DFT results

DD-r²SCANH run on triclinic C18H14O2Se2 [P-1] (remark: doubtful: the k-mesh, or the interpolation on it, may be too coarse) finished: theoretical min. direct gap = 1.613 eV
PBEsol+SOC run on rhombohedral manganese nickel molybdenum oxide Mn2NiMoO6 [R3] (remark: doubtful) finished: density of electronic states g(E) within roughly 0.2 eV on either side of the Fermi level = 0.543 states/eV per atom, maximum local spin moment = 3.569 μ_B, largest orbital moment magnitude on any atom = 0.105 μ_B
DFT (PBEsol) run on BeAg2SiTeSe3 [P1] finished: lattice parameter a = 5.831 Å, b = 5.971 Å, c-axis lattice parameter = 6.674 Å, density = 5.554 g/cm³, ⟨dNN⟩ = 2.361 Å
MEAM (force field) run on tetragonal Co5Al4 intermetallic [I4/mmm], -4.5% biaxial strain in the (001) plane finished: cell volume per atom = 12 Å^3/atom
vdW-DF-C09 run on rhombohedral platinum telluride PtTe [R-3m], +1.5% shear strain between [11-20] and [1-100] finished: density of electronic states g(E) within roughly 0.2 eV on either side of the Fermi level = 0.464 states/eV per atom, ⟨vF⟩ = 8.030 10⁵ m/s
DFT (PBEsol) run on Ru4IrCo [P3m1], -2.4% uniaxial strain along [11-20], other dimensions held finished: ⟨dNN⟩ = 2.563 Å, minimum distance from Co to its nearest neighbors = 2.506 Å, distance from cobalt to the furthest atom in its first coordination sphere = 2.663 Å
DFT (PBEsol) run on orthorhombic barium molybdenum nitride Ba3MoN3 [Cmcm] finished: cell volume per atom = 22 Å^3/atom
SCAN run on tetragonal lead mercury telluride Pb3HgTe4 [P4/mmm] finished: power reflection coefficient at 589 nm = 63.04 %, n(589 nm) = 4.526, optical extinction coefficient at a wavelength of 589 nm = 4.295, n(193 nm) = 1.331, optical extinction coefficient at a wavelength of 193 nm = 1.200
DFT (LDA) run on SrNi2Sb2 [I4/mmm] finished: cell volume per atom = 20 Å^3/atom
DFT (PBEsol) run on Fe4ZnGa [C2/m], spins 120° spiral finished: ⟨dNN⟩ = 2.444 Å
hybrid DFT (HSE06) run on orthorhombic calcium osmium nitride CaOsN3 [Cmcm] finished: density of electronic states g(E) within roughly 0.2 eV on either side of the Fermi level = 0.298 states/eV per atom
DFT (PBEsol) run on cubic Nb6MnAl intermetallic [Pm-3] finished: density of electronic states g(E) within roughly 0.2 eV on either side of the Fermi level = 0.683 states/eV per atom, Voigt–Reuss–Hill shear modulus = 79.92 GPa, VRH Young's modulus = 210.4 GPa, c11 = 363.3 GPa, c12 = 104.8 GPa, c44 = 57.32 GPa